DFT results

| Formula | Space group | System | Method | Remark | Phonon thermal conductivity at 200 K [W/mK] | Phonon thermal conductivity at 400 K [W/mK] | Phonon thermal conductivity at 600 K [W/mK] |
|---|---|---|---|---|---|---|---|
| w-aluminium nitride | - | Pt on the Al site, charge +1, 2 unpaired electrons, no free-carrier scattering, 1e20 defects/cm³, averaged over directions | PBEsol (partly with r²SCAN force constants) + T-matrix and Boltzmann transport | the same calculation in r2SCAN missed its lab check on dopants that give free carriers; the defect's scattering is probably a little low; leaves out scattering by the defect's spin or reorientation | 115 | 81.9 | 62.3 |
| wurtzite gallium mononitride | P63mc | B on the N site, charge -1, 1 unpaired electron, no free-carrier scattering, 1e20 defects/cm³, averaged over directions | HSE06 (partly with r²SCAN force constants) + T-matrix and Boltzmann transport | the same calculation in r2SCAN missed its lab check on dopants that give free carriers; the defect's scattering is probably a little low; leaves out scattering by the defect's spin or reorientation; the change in the bonds probably reaches beyond the atoms calculated; from a small supercell, whose images affect the defect strongly | 122 | 77.2 | 58.2 |
| zinc-blende carborundum | - | W on the Si site, neutral, 2 unpaired electrons, 1e20 defects/cm³ | PBEsol (partly with r²SCAN force constants) + T-matrix and Boltzmann transport | the same calculation in r2SCAN missed its lab check; leaves out scattering by the defect's spin or reorientation; from a small supercell, whose images affect the defect strongly; the force constants are rough; sensitive to a small gap between the defect's levels | 194 | 137 | 104 |
| rock-salt magnesium monoxide | - | Hf on the Mg site, charge +1, 1 unpaired electron, no free-carrier scattering, 1e20 defects/cm³ | HSE06 (partly with r²SCAN force constants) + T-matrix and Boltzmann transport | the same calculation in r2SCAN missed its lab check on dopants that give free carriers; the defect's scattering is probably a little low; leaves out scattering by the defect's spin or reorientation | 45.6 | 27.5 | 19.0 |
| bixbyite In2O3 | Ia-3 | Ba on In's site, S6-symmetric In site, charge -1, no free-carrier scattering, 1e20 defects/cm³ | HSE06 (partly with r²SCAN force constants) + T-matrix and Boltzmann transport | the same calculation in r2SCAN missed its lab check on dopants that give free carriers; the defect's scattering is probably a little low; rough, as an atom is too loosely held to be harmonic | 15.5 | 7.88 | 5.58 |
| zinc-blende indium monoarsenide | - | Co on the In site, charge -1, 3 unpaired electrons, no free-carrier scattering, 1e20 defects/cm³ | r²SCAN + T-matrix and Boltzmann transport | this method missed its lab check on dopants that give free carriers; the defect's scattering is probably a little low; leaves out scattering by the defect's spin or reorientation; the host's gap nearly or wholly closes in this functional | 28.0 | 13.9 | 8.79 |
| zinc-blende ZnSe | F-43m | H on Se's site, charge +1, H relaxed off the site, no free-carrier scattering, 1e20 defects/cm³ | r²SCAN + T-matrix and Boltzmann transport | this method missed its lab check on dopants that give free carriers; the defect's scattering is probably a little low | 13.2 | 7.88 | 5.58 |